Calculated properties

Calculations on Li2NbBiO6 [R3, rhombohedral] with SevenNet-l3i5 (machine-learned potential) yield a lowest optical phonon frequency at Γ (imaginary shown as negative) of 107.0 cm^-1.
With SevenNet-0+D3(BJ) (machine-learned potential), we obtain for Pb2SnTiO6 [P4/mmm, tetragonal] a lowest optical phonon frequency at Γ (imaginary shown as negative) of -185.2 cm^-1.
With PET-OMAD-S (machine-learned potential), we obtain for TaB2 [P6/mmm] (on the lattice of VB2) a lowest optical phonon frequency at Γ (imaginary shown as negative) of 540.0 cm^-1.
Calculations on TaNbCN [P3m1, trigonal] (-3.6% biaxial strain in the (10-10) plane, other dimensions held) with PET-MAD-S 1.6 (machine-learned potential) yield a lowest optical phonon frequency at Γ (imaginary shown as negative) of 104.0 cm^-1.
Calculations on Cu3Au-type PdCu3 (+2% biaxial strain in the (001) plane, other dimensions held) with PET-OMat-S (machine-learned potential) yield a lowest optical phonon frequency at Γ (imaginary shown as negative) of 128.1 cm^-1.
Calculations on Ge2Si [P3m1] with DFT (PBEsol) yield a lowest optical phonon frequency at Γ (imaginary shown as negative) of 60.60 cm^-1.
With DFT (PBE), we obtain for zinc-blende GaAs [F-43m] (-0.75% biaxial strain in the (110) plane) a lowest optical phonon frequency at Γ (imaginary shown as negative) of 254.0 cm^-1.
With DFT (PBEsol), we obtain for MoCo2 [Fd-3m, cubic] a lowest optical phonon frequency at Γ (imaginary shown as negative) of 38.71 cm^-1.
With PET-OMAD-S (machine-learned potential), we obtain for a two-dimensional (2D) nanosheet of SnSSe (on the lattice of WSSe) a lowest optical phonon frequency at Γ (imaginary shown as negative) of 72.71 cm^-1.
With PET-OMAD-S (machine-learned potential), we obtain for TaNb2VO10 [Pm, monoclinic] a lowest optical phonon frequency at Γ (imaginary shown as negative) of -591.9 cm^-1.
With r2SCAN meta-GGA, we obtain for PbSi7C8 [P3m1, trigonal] (at 5 GPa) a lowest optical phonon frequency at Γ (imaginary shown as negative) of 62.83 cm^-1.
With PET-OMat-S (machine-learned potential), we obtain for Ca3AsSb [Pm-3m] (+1.2% uniaxial strain along [110]) a lowest optical phonon frequency at Γ (imaginary shown as negative) of -59.78 cm^-1.
Calculations on purple plague (AuAl2) (-0.5% uniaxial strain along [111]) with optB88-vdW yield a lowest optical phonon frequency at Γ (imaginary shown as negative) of 208.6 cm^-1.
With MACE-MPA-0 (machine-learned potential), we obtain for YLuSi2O7 [C2/m, monoclinic] a lowest optical phonon frequency at Γ (imaginary shown as negative) of 62.35 cm^-1.
With DFT (PBE), we obtain for GeSi5 [I-4m2, tetragonal] (-2.25% biaxial strain in the (001) plane, other dimensions held) a lowest optical phonon frequency at Γ (imaginary shown as negative) of 105.7 cm^-1.
Calculations on NaSr2SiI [P4mm, tetragonal] (+6.75% shear strain between [100] and [001]) with DFT (PBEsol) yield a lowest optical phonon frequency at Γ (imaginary shown as negative) of 40.34 cm^-1.
With DFT (PBEsol), we obtain for γ-TiCu [P4/nmm, tetragonal] a lowest optical phonon frequency at Γ (imaginary shown as negative) of 182.8 cm^-1.
With SevenNet-l3i5 (machine-learned potential), we obtain for HgZnTe2 [P3m1, trigonal] (on the lattice of CdZnTe2) a lowest optical phonon frequency at Γ (imaginary shown as negative) of 27.23 cm^-1.
With PBE+D3(BJ), we obtain for WSTe [R3m, rhombohedral] (at 2 GPa) a lowest optical phonon frequency at Γ (imaginary shown as negative) of 154.9 cm^-1, a mean high-frequency relative permittivity of 15.73 and a polarization-averaged long-wavelength refractive index of 3.966.
Calculations on ZrRuN2 [R-3m] (-3% uniaxial strain along [11-20]) with DFT (PBEsol) yield a lowest optical phonon frequency at Γ (imaginary shown as negative) of 75.89 cm^-1.
Calculations on orthorhombic silicon(IV) selenide (+1.5% biaxial strain in the (001) plane) with CHGNet 0.3.0+D3(BJ) (machine-learned potential) yield a lowest optical phonon frequency at Γ (imaginary shown as negative) of 45.21 cm^-1.
Calculations on InLuO3 [P3m1, trigonal] with DFT (PBE) yield a lowest optical phonon frequency at Γ (imaginary shown as negative) of 96.13 cm^-1, a mean high-frequency relative permittivity of 4.952 and a polarization-averaged long-wavelength refractive index of 2.225.
Calculations on pyrargyrite (Ag3SbS3) [R3c] (at 2 GPa) with DFT (PBE) yield a lowest optical phonon frequency at Γ (imaginary shown as negative) of 18.56 cm^-1.
With SevenNet-l3i5 (machine-learned potential), we obtain for InAuSb2 [P3m1] (remark: doubtful: it relaxed to a cell whose proportions differ from the given one's by over 8%) a lowest optical phonon frequency at Γ (imaginary shown as negative) of 20.85 cm^-1.
With r2SCAN meta-GGA, we obtain for In2GaP3 [Imm2, orthorhombic] (+4.5% shear strain between [010] and [001]) a lowest optical phonon frequency at Γ (imaginary shown as negative) of 70.41 cm^-1.
Calculations on CoAl2 [P-3m1] with EAM (force field) (remark: doubtful: it relaxed to a cell whose proportions differ from the given one's by over 8%) yield a lowest optical phonon frequency at Γ (imaginary shown as negative) of 124.6 cm^-1.
Calculations on W3Re [Immm, orthorhombic] with DFT (PBEsol) yield a lowest optical phonon frequency at Γ (imaginary shown as negative) of 106.2 cm^-1.
With MACE-MPA-0 (machine-learned potential), we obtain for Sc2MgCdIn2O8 [Pm, monoclinic] a lowest optical phonon frequency at Γ (imaginary shown as negative) of 61.88 cm^-1.
With CHGNet 0.3.0 (machine-learned potential), we obtain for cubic cesium lead trichloride [Pm-3m, cubic] a lowest optical phonon frequency at Γ (imaginary shown as negative) of -41.27 cm^-1.
With DFT-LDA, we obtain for a two-dimensional (2D) nanosheet of Ge2SSe a lowest optical phonon frequency at Γ (imaginary shown as negative) of 74.16 cm^-1.
Calculations on yttrium orthotantalate [Cmmm, orthorhombic] with DFT (PBE) yield a lowest optical phonon frequency at Γ (imaginary shown as negative) of -128.3 cm^-1, a mean high-frequency relative permittivity of 4.830 and a polarization-averaged long-wavelength refractive index of 2.198.
Calculations on Mo2Co3Ni3 [P4mm, tetragonal] with SevenNet-0 (machine-learned potential) yield a lowest optical phonon frequency at Γ (imaginary shown as negative) of 129.4 cm^-1.